Calculated properties

a-InGaZnO4, Zn atom (bonded to 4 O; 3.69 Å from the defect) at an O vacancy (charge +2; the missing O was bonded to 1 In, 1 Ga and 1 Zn; nearest metals In at 2.1 Å, Zn at 2.2 Å, Ga at 2.4 Å, Zn at 2.9 Å and Zn at 3.0 Å); DFT (r2SCAN) (remark: not checked against measurements; a learned potential made the glass; without the cell's charged background, about 0.2 eV higher per unit of positive charge; with the core hole its sign may differ); Zn 1s binding energy shift without final-state effects, relative to the Zn average in the defect-free film: 0.20 eV; initial-state contribution to the Zn 1s binding energy shift, referenced to the same atom with no defect present: -0.02 eV
CHF3/AlN(0001) with NH2 and NH3 on the top-layer Al atoms in a 3:1 ratio, undissociated, 1.00 molecules/nm²; RPBE-D3//r2SCAN+rVV10 (remark: not checked against measurements; the slab has an unscreened polarization field); E_slab+ads − E_slab − E_ads,free: -0.23 eV
reaction SiHCH3* → SiCH3* + H* on Ru/Si-terminated CsCl-type RuSi(110); harmonic transition-state theory on rev-vdW-DF2 (remark: this method missed its lab check on barriers); log10 k_fwd (s⁻¹) at 200 °C: 10.5; log10 k_fwd (s⁻¹) at 300 °C: 11.1; log10 k_fwd (s⁻¹) at 400 °C: 11.6; 300 °C reverse rate constant per site at unit coverages, log10(k/s⁻¹): 10.4
monoclinic HfO2 in P21/c, C on O's site next to N on O's site, charge +3, at a 3-fold site of O, C1 symmetry; DFT (r2SCAN); bond length r(C–N) in the defect centre: 1.179 Å; total spin magnetic moment: 0 μB
amorphous SiO2 with 4.1×10¹⁴ OH/cm², bis(tert-butylimido)bis(dimethylamido)molybdenum adsorbed on a full inhibitor layer of bis(dimethylamino)dimethylsilane (bound by SiMe2(NMe2)2 + H* → SiC4H12N* + C2H7N; 2.1 per nm²), less one molecule per cell,, 1.45 nm² periodic slab model; ωB97M-V//r2SCAN+rVV10 (remark: not checked against measurements; one patch of a glass that a learned potential made; the reference layer relaxed to a lower form; the slab has a lower form); molecular adsorption energy (negative if bound): -1.00 eV
bare (001) surface of C54-TiSi2, surface Ti atom (bonded to 10 Si, and to Ru of the adsorbate; 2.1 Å below the adsorbate-free surface's top heavy atom) beside reacted RuO4 (split into O3Ru (on Si and Ti) and O (on Si and Ti)), 0.64 nm⁻² coverage; r2SCAN ΔSCF on r2SCAN+rVV10 geometries (remark: its lab check passed, but had no case like this; the thin slab distorts; the surface is metastable, as it has a lower form; other products may be lower); XPS chemical shift of Ti 2p3/2 from the substrate component: 0.34 eV; initial-state contribution to the Ti 2p3/2 core-level shift relative to the substrate peak: 0.49 eV; Ti 2p3/2 final-state shift vs. the substrate line: -0.15 eV
diamond cubic silicon in #227, H_i–Fe_i, charge +1, Cs symmetry, atom: the defect's H, with 2 Si as neighbours; DFT (r2SCAN); on-site IFC along the stiffest principal axis (rest of the lattice fixed): 7.10 eV/Å²; middle eigenvalue of the on-site force-constant matrix with all other atoms held fixed: 5.69 eV/Å²; on-site IFC (softest axis, other atoms fixed): 0.70 eV/Å²; decrease in harmonic zero-point energy on replacing hydrogen with deuterium: 55 meV
the gas-phase ion-pair formation e⁻ + CHClBrI → CClBrI⁺ + H⁻ + e⁻; ωB97M-V//ωB97X-D3(BJ) (remark: not checked against measurements); thermochemical threshold at 0 K: 10.90 eV
gaseous BH2(NEt2), name: (diethylamino)borane; r2SCAN-D4//ωB97X-D3(BJ) (remark: this method's mean absolute error is over its lab check's limit); IP_vert: 9.09 eV
Ce-doped polar orthorhombic Hf0.5Zr0.5O2 (Pca2₁) with Ce on 6.25% of cation sites, (111) film, +3% biaxial strain, one Hf15Zr15Ce2O64 SQS; r2SCAN+rVV10; average Bader charge per Ce atom: 2.42 e; average Bader charge per Hf atom: 2.74 e; average Bader charge per Zr atom: 2.69 e; average Bader charge per O atom: -1.35 e
gaseous Ga(AsH3), name: (arsine)gallium; binary-encounter-Bethe (BEB) theory on Hartree-Fock orbitals with an ωB97M-V threshold (remark: not checked against measurements); σ_max (total electron-impact ionization): 9.90 Å²; electron impact energy at maximum σ_ion: 52 eV
lone silver (Ag) atom on free-standing monolayer h-BN with an isolated B vacancy, lattice stretched 2% in both in-plane directions; HSE06+rVV10 on r2SCAN+rVV10 geometries (remark: the same calculation in r2SCAN+rVV10 missed its lab check); −ΔE_ads at the most stable site, relative to the free atom: 3.66 eV; ΔE_TS for atom permeation, referenced to the gas-phase atom: -2.36 eV; energy relative to an adatom on the pristine sheet at its deepest site: -3.48 eV; ΔE_TS for passing through the sheet (ref. adatom on pristine sheet): -2.17 eV
fluorinated α-phase Al2O3(0001) with 15.3 F per square nanometre, reaction AlBr2* + F* + HBr(g) → AlBr3* + HF(g) at a top Al atom (originally bonded to 3 O and 3 F), in-plane supercell area: 1.37 nm2; HSE06-D3(BJ)//r2SCAN+rVV10 (remark: not checked against measurements; a state may be metastable); ΔE_uptake of the ligand: 1.13 eV
reaction Mo(PhEt)2(g) → Mo(s) + 3/2 cyclo[C(CHCH2)CHCHCHCHCH](g) + 2 C2H4(g), PhEt: ethylbenzene; r2SCAN+rVV10//rev-vdW-DF2 (remark: this method missed its lab check, putting depositions too far uphill); electronic contribution to the reaction energy: 1.94 eV; reaction Gibbs energy at 200 °C with all gaseous species at partial pressures of 1 bar: -0.44 eV; reaction Gibbs energy at 300 °C with all gaseous species at partial pressures of 1 bar: -0.91 eV; reaction Gibbs energy at 400 °C with all gaseous species at partial pressures of 1 bar: -1.36 eV
polar orthorhombic (Pca21) HfO2 with Al on 6.25% of the cation sites and Nb on 6.25% of the cation sites, (001) film at -2% biaxial strain, one quasi-random Hf28Al2Nb2O64 cell, single domain, axis 1 the long one and 3 along the polarization as counted from fluorite; DFT-PBEsol (remark: not checked against measurements); stiffness tensor element c44: 90 GPa; stiffness tensor element c55: 92 GPa; stiffness tensor element c66: 120 GPa
niobium trialuminide in #139, Nb lattice sites left vacant at random, 3.1 point defects per 100 sites of the D0₂₂ lattice, corresponding to 12% of the niobium sites; DFT-PBEsol; root mean square deviation (RMSD) of atomic positions from the lattice sites: 0.06 Å; largest principal strain against the perfect crystal at equal volume (in any cell, uncertain by up to 2 points): 0.3 %
TaTiN2 in #141, alloy with ordered site occupancies; DFT (r2SCAN); cell parameter a: 4.319 Å; c-axis length: 8.647 Å
layered hexagonal GaN doped with 8.33 cat% Lu, held flat, in-plane cell vectors of the wurtzite phase's (0001) plane scaled by 0% biaxial strain, one special quasi-random Ga44Lu4N48 cell; r2SCAN+rVV10 (remark: not checked against measurements); relative energy (wurtzite film = 0): 514.9 meV per formula unit
wz-GaN with a cation-site B concentration of 4.17%, biaxially strained (-1%) (0001) film, single Ga46B2N48 SQS, coherent polarization reversal through the layered hexagonal phase; DFT-PBEsol (remark: not checked against measurements); polarisation switching barrier: 560.2 meV per formula unit; ΔE between final and initial polarization states, E_final − E_initial, with dopants kept on their original sites: 0.0 meV per formula unit
reaction Co(Me-amd)2* → Co(CH3NC(CH3)NCH2)(Me-amd)* + H* on Co/Si-terminated CoSi(100) precovered with 6.4 Cl per nm², 1.56 nm² cell, Me-amd: N,N'-dimethylacetamidinate; harmonic transition-state theory on RPBE//rev-vdW-DF2 (remark: may be too fast, as any rise to the separated fragments isn't counted; the reactant is unbound in this method, so this means little); log10 k_fwd (s⁻¹) at 200 °C: 5.2; log10 k_fwd (s⁻¹) at 300 °C: 6.6; log10 k_fwd (s⁻¹) at 400 °C: 7.7
tetragonal (P4mm) PbTiO3(001) sandwiched between SrO-terminated SrRuO3(001) electrodes under short-circuit conditions, 21 cation-containing layers, TiO2 facing the electrodes, cubic SrRuO3 perovskite strained into registry with the film, atomically abrupt, monodomain; LDA on r2SCAN+rVV10 geometries (remark: the same calculation in r2SCAN+rVV10 missed its lab check; sensitive to spin; carriers spilled into the film in r2SCAN+rVV10, so barriers and fields reflect a pinned band edge, not the interface; includes any change in the interface's bonding); change in electron Schottky barrier height on polarization reversal (P away from minus toward the electrode): 1.43 eV
Ru(0001) (clean surface), reaction tBuCOOH → C5H9O2* + H* (by C-H scission; tBuCOOH = pivalic acid), 1.01 nm² periodic slab model; rev-vdW-DF2//r2SCAN+rVV10 (remark: r2SCAN+rVV10 missed its lab check on barriers); activation barrier from the adsorbed state: 0.95 eV; E_TS − E(separated reactants): -0.10 eV
amorphous In-Ga-Zn oxide (In:Ga:Zn = 2:3:1), Ga atom (neighbours O at 1.82, 1.84, 1.85 and 1.90 Å; nearest metal Ga at 3.11 Å), defect-free, quenched sample 1; r2SCAN ΔSCF (remark: not checked against measurements; a learned potential made the glass); Ga 2p chemical shift in binding energy, referenced to the average of all Ga sites in the defect-free film: -0.15 eV
vacancy-compensated Mg-substituted B1-GaN (dopant cation fraction 6.25%, 2.08% of N sites empty), fully relaxed, single Ga45Mg3N47 SQS; r2SCAN+rVV10; V per cation: 18.80 Å³